DFT results

Ti<sub>2</sub>V<sub>2</sub>AlN<sub>3</sub> (No. 194); HSEsol; N(E) within ~0.4 eV of E<sub>F</sub>: 0.371 states/eV per atom
rock-salt CrN, Mg at the Cr position, 1 in 16; MS1 (remark: not the ground state); N(E) within ~0.4 eV of E<sub>F</sub>: 0.522 states/eV per atom; DOS spin polarization near E<sub>F</sub>: 81.27 %; highest spin moment of any atom: 2.680 μ_B
Pt2CuAl (P4/mmm), Zn substituting for Al, 1 in 8; r²SCAN+SOC; N(E) within ~0.4 eV of E<sub>F</sub>: 0.233 states/eV per atom
TaW<sub>2</sub>MoAs<sub>6</sub> (No. 8), neutral W vacancy (8-fold site), 30-atom cell; HISS; N(E) within ~0.4 eV of E<sub>F</sub>: 0.296 states/eV per atom
NbRuIr<sub>2</sub> (No. 123), Ag at the Ir position, 1 in 16; r²SCAN+SOC; N(E) within ~0.4 eV of E<sub>F</sub>: 0.648 states/eV per atom
Hf<sub>4</sub>TiCN<sub>4</sub> (No. 87); TASK; N(E) within ~0.4 eV of E<sub>F</sub>: 0.305 states/eV per atom
MgScGa (No. 157); GGA-PBEsol; N(E) within ~0.4 eV of E<sub>F</sub>: 0.436 states/eV per atom
MnNi14As (P4/mmm); r²SCAN+rVV10; N(E) within ~0.4 eV of E<sub>F</sub>: 1.000 states/eV per atom; DOS spin polarization near E<sub>F</sub>: -64.42 %; highest spin moment of any atom: 3.630 μ_B
Fe<sub>6</sub>GaGe (No. 123); GGA-PBEsol; N(E) within ~0.4 eV of E<sub>F</sub>: 0.667 states/eV per atom; DOS spin polarization near E<sub>F</sub>: -44.94 %; highest spin moment of any atom: 2.281 μ_B
Pd<sub>8</sub>In<sub>2</sub>Bi (No. 123), neutral interstitial In, 33-atom cell; GGA-PBEsol; N(E) within ~0.4 eV of E<sub>F</sub>: 0.375 states/eV per atom
VSn<sub>4</sub>S<sub>5</sub>Se<sub>5</sub> (No. 156), neutral Sn vacancy (site 3 of 4), 45-atom cell; HSE06+D3(BJ); N(E) within ~0.4 eV of E<sub>F</sub>: 0.155 states/eV per atom; DOS spin polarization near E<sub>F</sub>: -14.61 %; total magnetization of the cell: 7.367 μ_B
Rh<sub>4</sub>MnNiSe<sub>12</sub> (No. 2); r²SCAN; N(E) within ~0.4 eV of E<sub>F</sub>: 0.366 states/eV per atom; DOS spin polarization near E<sub>F</sub>: -11.74 %; highest spin moment of any atom: 2.243 μ_B
Li<sub>6</sub>Zn<sub>5</sub>Sn (No. 71); r²SCAN; N(E) within ~0.4 eV of E<sub>F</sub>: 0.248 states/eV per atom; Voigt–Reuss–Hill shear modulus: 27.13 GPa; E<sub>Hill</sub>: 65.90 GPa; frequency of the highest optical mode at Γ in the computed cell: 399.3 1/cm; ν (Hill average): 0.214; speed of sound (longitudinal, polycrystalline): 4.104 km s⁻¹
Ti3GaO6 (R3); rVV10; N(E) within ~0.4 eV of E<sub>F</sub>: 0.545 states/eV per atom; DOS spin polarization near E<sub>F</sub>: 32.98 %; highest spin moment of any atom: 0.953 μ_B
Sb<sub>4</sub>As<sub>2</sub>Te<sub>3</sub>Se (No. 8); HSE06+D3(BJ); N(E) within ~0.4 eV of E<sub>F</sub>: 0.108 states/eV per atom
Ru5Rh3Pt2 (P3m1), Cu substituting for Rh (site 3 of 3), 8.33% Cu; r²SCAN; N(E) within ~0.4 eV of E<sub>F</sub>: 1.122 states/eV per atom